Task: estimate the TASK on r²SCAN geometries result for Mo-doped MgZnO₂ (Pmc2₁), 12.5% Mo_Zn, 2.6×10²¹ cm⁻³ (ordered alloy, neutral dopants (periodic supercell), pristine r2SCAN lattice, site symmetry Cs, spin-orbit coupling excluded) (remark: not checked against measurements; the host is distorted throughout the cell; another form is close in energy, and other methods may prefer it; the conduction band edge is ill-defined).
Answer: doping-induced energy shift of the lowest sublevel of the split minority-spin conduction band minimum -2.319 eV, spectral weight of the lowest component of the split conduction band minimum in the minority-spin channel 24 %, doping-induced shift of the second-lowest level of the split conduction band edge (minority spin) 0.933 eV, spectral weight of the 2nd-lowest sublevel of the split CB edge for minority spin 25 %, energy shift with doping of the third-lowest level split from the conduction band edge (minority spin) 1.553 eV and minority-spin spectral weight of the third-lowest level of the split bottom of the conduction band 32 %

Q: What does r²SCAN+rVV10 with HSE06 band edges give for the point defect Mo_Ga in ordered Ga₀.₅Al₀.₅Sb [P-4m2] (chemically ordered alloy) (remark: a further charge may be stable)?
A: The max. stable charge state q is 1 e.

Task: estimate the HISS result for (N₂)_i in a-InGaO (In:Ga = 1:1) (remark: a learned potential made the glass; not checked against measurements; a lower hop is often missed; one hop doesn't show how mobile it is).
Answer: standard deviation across sites next to voids of the minimum single-jump diffusion barrier of N₂ (q = 0) 1.18 eV

Task: estimate the HSE06 result for the Zn_Sn–v_O center in tetragonal rutile SnO₂ (charge +1, spin 1/2, about Cs symmetry, nucleus: Sn with 6 O at 1.99 to 2.17 Å, 2.17 Å from the atom with the most spin) (remark: the isotropic part lacks core polarization).
Answer: a_iso(¹¹⁹Sn) 126 MHz and A_dip(¹¹⁹Sn) (A∥ = A_iso + 2A_dip) 6.41 MHz

Q: What does rev-vdW-DF2 give for Ir4 adsorbed on the fluorinated α-Al₂O₃(0001) surface with 15.3 bridging F atoms per nm² (not reacted with the substrate) (remark: the same calculation in r2SCAN+rVV10 missed its lab check)?
A: The energy of the heaped or upright form relative to the flat-lying form is -0.06 eV.

Task: estimate the HSE06 result for Si on Y's site next to Zr on Y's site in cubic Y2O3 [Ia-3] (charge +1, spin 1/2, on the Y site with 6 O at a mean 2.28 Å and the Y site with 6 O at a mean 2.28 Å, about C1 symmetry, nucleus: O with 1 Zr at 2.14 Å and 3 Y at 2.29 to 2.36 Å, 2.14 Å from the atom with the most spin) (remark: this charge is never the stable one).
Answer: ¹⁷O Fermi contact term -9.56 MHz, A_dip(¹⁷O) (A∥ = A_iso + 2A_dip) -2.61 MHz, ¹⁷O quadrupole coupling constant -1.17 MHz, ηQ 0.27, spin-up minus spin-down electron count in the atom's Voronoi cell 0.022 electrons and s-projected spin magnetization within the atom's PAW sphere 0.001 electrons

Task: estimate the LAK on r²SCAN geometries result for an H atom (neighbours Zn at 1.62 Å (which has 3 O), Zn at 1.69 Å (4 O); nearest O at 2.72 and 2.80 Å) at an O vacancy holding one H (charge -1; as H on metal; the missing O was bonded to 1 Ga and 2 Zn; nearest metals Ga at 1.6 Å, Zn at 1.7 Å, Zn at 2.3 Å, Zn at 3.1 Å and Zn at 3.2 Å) in amorphous phase of In-Ga-Zn-O with 1:1:4 cation stoichiometry (remark: such values missed their lab check, which had only other elements; a learned potential made the glass; metals trap two of the electrons, and in HSE06 such forms are almost never as stable as charge +1).
Answer: NQCC C_Q for ²H 0.081 MHz and asymmetry parameter η of the electric field gradient tensor 0.28

Q: What does HSE06 on r²SCAN geometries give for gallium on the aluminum site at the undissociated basal-plane screw dislocation in AlN [P6₃mc] (Burgers vector 1/3⟨11-20⟩, line along ⟨11-20⟩, core structure: shuffle set, in the middle of a six-membered ring, one defect per 12.4 Å of line) (remark: the same calculation in r2SCAN missed its lab check in Si)?
A: The segregation energy to the dislocation with EF at VBM + 0.27 eV, sign chosen so that positive means attraction is 0.22 eV and the segregation energy to the dislocation with EF at VBM + 5.28 eV, sign chosen so that positive means attraction is 1.37 eV.

Task: estimate the r2SCAN result for the B_Ga–Gaᵢ center in GaN (charge-state-specific ground-state geometry) (remark: not checked against measurements).
Answer: relaxation volume of the defect with charge +1, electron chemical potential at the VBM 14.3 Å^3, charge-state +1 relaxation volume, Fermi level pinned to the conduction band edge 20.0 Å^3, gradient of formation energy against tensile biaxial strain, (001) plane, charge +1, p-type limit (EF at VBM) -343 meV/%, strain derivative of the defect formation energy for uniaxial stress along [100] (tensile strain positive), charge state +1, EF at the VBM, minimum over defect orientations -145 meV/% and max ∂E_form/∂ε for [100] uniaxial stress, tension positive, maximum taken over orientations, charge state q = +1, εF = VBM -57 meV/%

Task: estimate the ωB97M-V//ωB97X-D3(BJ) result for gaseous W(CH3O)Br4.
Answer: multiplicity of the electronic ground state 2

Q: What does PBEsol with a finer k-mesh on r²SCAN+rVV10 geometries give for a wurtzite-phase GaN (0001) layer between two grounded V-terminated VN (111) contacts (slab spanning 8 cation planes, NaCl-structure VN constrained to the film's in-plane lattice, one domain) (remark: the same calculation in r2SCAN+rVV10 missed its lab check; an interface reacted; carriers spilled into the film in r2SCAN+rVV10, so barriers and fields reflect a pinned band edge, not the interface; includes any change in the interface's bonding)?
A: The Φn(P away from electrode) − Φn(P toward electrode) is -1.99 eV.

Task: estimate the HSE06 (partly with r²SCAN force constants) + T-matrix result for a vacancy on N's site in beta-Si3N4 [P63/m] (2c (on the threefold axis) N site, charge +1) (remark: not checked against measurements; the defect's scattering is probably a little low; a charged defect's resonance can depend on the cell's size; this method makes the pure crystal's conductivity far too high; a lower structure may have been missed; this charge state may not be the stable one).
Answer: lowest resonant phonon-scattering frequency, sharp or broad, from the scattering phase shifts 4.4 THz

Q: What does RPBE//rev-vdW-DF2 give for the reaction Sc(N(CH3)2)* + H* → Sc* + HN(CH3)2* on Sc/Si-terminated ScSi(010) (axes c < a < b) (remark: the saddle is only one stage's, and another may be higher; DFT didn't follow the whole path)?
A: The Ea relative to separately adsorbed reactants is 1.81 eV.

Q: What does HSE06 on r²SCAN geometries give for an O atom (bonded to 3 In and 1 Zn; 3.83 Å from the defect) at interstitial H (charge -1; as a hydroxyl; nearest metals In at 2.4 Å, In at 2.6 Å, Zn at 2.7 Å, Zn at 2.7 Å and In at 2.8 Å) in amorphous oxide of In and Zn in the atomic ratio 2:1 (remark: such values missed their lab check; a learned potential made the glass; it may ionize in a larger cell; metals trap two of the electrons, and in HSE06 such forms are almost never as stable as charge +1)?
A: The ¹⁷O quadrupolar coupling constant C_Q is 2.20 MHz.

Q: What does r²SCAN+rVV10 give for the removal of one surface atom as SiCl2(g) on initially clean Si(111)-(2×2) adatom–rest-atom surface after adsorption of 3.9 Cl atoms per nm² (surface unit cell of 1.53 nm²) (remark: not checked against measurements; an upper bound)?
A: The removal energy of the most easily removed site found, with surface species providing any ligands is 4.12 eV.

Task: estimate the LAK on r²SCAN geometries result for an O atom (bonded to 1 In, 1 Ga and 1 Zn; to 3 Ga without the defect; 2.73 Å from the defect) at interstitial H (charge -1; as H on metal; nearest metals Ga at 1.5 Å, Ga at 2.6 Å, Ga at 2.8 Å, Ga at 3.4 Å and Zn at 3.4 Å) in amorphous phase of In-Ga-Zn-O with 1:2:1 cation stoichiometry (remark: such values missed their lab check; a learned potential made the glass; usually not the lowest form at this charge; includes a lasting rearrangement of the glass).
Answer: ¹⁷O quadrupolar coupling constant C_Q -3.15 MHz